Simulation summary

collision theory for hard spheres 5 Å across run on gas-phase insertion reaction of SiCl2 with WCl5 giving W(SiCl3)Cl4 (remark: not checked against measurements; no saddle was found, and the real rate may be far lower; may be far slower at low pressure) finished: log10 of an upper bound on the rate constant in cm³ molecule⁻¹ s⁻¹ (100 °C, high-pressure limit) = -9.6, log10 of an upper bound on the rate constant in cm³ molecule⁻¹ s⁻¹ (200 °C, high-pressure limit) = -9.5, log10 of an upper bound on the rate constant in cm³ molecule⁻¹ s⁻¹ (300 °C, high-pressure limit) = -9.5, log10 of an upper bound on the rate constant in cm³ molecule⁻¹ s⁻¹ (400 °C, high-pressure limit) = -9.5
harmonic transition-state theory on r2SCAN+rVV10//rev-vdW-DF2 run on the reaction TiCpCl* → Ti(Cp)* + Cl* on Al-terminated Al3Ti(110) (remark: the same calculation in rev-vdW-DF2 missed its lab check on barriers; may include the slab's own magnetism) finished: log10 of the forward rate constant in s⁻¹ (200 °C) = 10.7, log10 of the forward rate constant in s⁻¹ (300 °C) = 11.1, log10 of the forward rate constant in s⁻¹ (400 °C) = 11.3, log10 of the backward rate constant in s⁻¹ (300 °C, per site at unit coverages) = 10.0
r2SCAN+rVV10//rev-vdW-DF2 run on the reaction SiCl* + H* → HCl* + Si* on Co/Si-terminated CoSi(100) precovered with 16.2 Si per nm², 1.17 nm² cell (remark: not checked against measurements; the surface itself rearranges; the layer rearranges into a lower form than its reference; an adsorbed state may be short-lived; the layer is metastable; the slab's lower magnetic state isn't used) finished: reaction energy (each species adsorbed separately) = 1.73 eV
PBEsol ΔSCF on r2SCAN+rVV10 geometries run on uncovered (111) face of In2O3 in its bixbyite form, C atom (in C2H5S; bonded to 3 H and C) of reacted EtSH (split into C2H5S (on In) and H (on O)), coverage 0.56 × 10¹⁴ cm⁻² (remark: not checked against measurements; other products may be lower) finished: core-level C 1s binding-energy shift (relative to C bonded to 3 H and C in gaseous EtSH) = -0.82 eV
ωB97X-D3(BJ) run on gaseous AsH3, name: arsine finished: harmonic wavenumber (mode 1 of 6 in ascending order) = 941 cm-1, harmonic wavenumber (mode 2 of 6 in ascending order) = 1040 cm-1, harmonic wavenumber (mode 3 of 6 in ascending order) = 1040 cm-1, harmonic wavenumber (mode 4 of 6 in ascending order) = 2260 cm-1, harmonic wavenumber (mode 5 of 6 in ascending order) = 2269 cm-1, harmonic wavenumber (mode 6 of 6 in ascending order) = 2269 cm-1
HSE06-D3(BJ)//r2SCAN+rVV10 run on α-AlF3(01-12) at its fivefold site, ligand transfer F* + Si(CH3)4 → CH3* + SiF(CH3)3, which hands CH3 to a top Al atom (originally bonded to 5 F), 1.92 nm² cell (remark: not checked against measurements) finished: adsorption energy before reaction (negative if bound) = -0.89 eV, reaction energy (from the separated reactants to the separated products) = 1.21 eV, reaction energy (from the separated reactants to the adsorbed products, before desorption) = -0.49 eV, desorption energy of the gaseous product = 1.70 eV
r2SCAN run on an O vacancy with added NH near the interface of amorphous HfO2 on amorphous InGaZn4O7, 0.2 Å into the amorphous HfO2 from interface 1 (remark: one site in one model; shallow levels aren't counted; the passivant doesn't stay bonded at the defect; includes a wider rearrangement of the stack) finished: stable charge with the Fermi level at the VBM of amorphous InGaZn4O7 = 4 e, stable charge with the Fermi level at the CBM of amorphous InGaZn4O7 = 0.00 e
optB88-vdW//r2SCAN+rVV10 run on amorphous Ta2O5 with 4.7 OH per nm², reaction O-H* + MoCl5 → O-MoCl4* + HCl at a full inhibitor layer of aniline (bound by aniline + OH* → C6H6N* + H2O; 3.9 per nm²), less one molecule per cell,, 1.27 nm² cell (remark: not checked against measurements; one patch of a glass that a learned potential made; the adsorbed precursor is ionized, so this holds only at about one per cell; the slab has a lower form) finished: activation barrier (from the adsorbed state) = 0.85 eV